sellaite (magnesium fluoride), (101) surface plane, slab thickness = 12.8 Å; TM; VBM depth below vacuum 8.37 eV